DFT results

When BaSrCu4O4 (#119) is calculated with DFT (PBEsol), the conduction-band effective mass is 0.36 m_e. When MgGa (#187) is calculated with DFT (r2SCAN), the in-plane ρλ product is 7.403 10⁻¹⁶ Ω m² and the ρ0 × λ (∥ c) is 8.844 10⁻¹⁶ Ω m². We ran hybrid DFT (HSE06) on GaB2 (P6/mmm) (on the lattice of AlB2) (remark: without LO-TO splitting) and found that its maximum zone-center phonon frequency (no LO-TO splitting) is 996 cm^-1. We ran evGW0@r²SCAN on GaAlSeS (#156) and found that its computed VBM–CBM gap is 2.45 eV.